First-principles data

| formula | case | theory | shortest In-N distance (centre to ligand) [Å] | longest In-N distance (centre to ligand) [Å] | intrinsic atomic orbital charge on the central In [e] | Bader charge on the central In [e] |
|---|---|---|---|---|---|---|
| gaseous In(iPr-amd)3 | iPr-amd: N,N'-diisopropylacetamidinato | PBE0-D3(BJ) | 2.241 | 2.269 | 1.01 | 1.81 |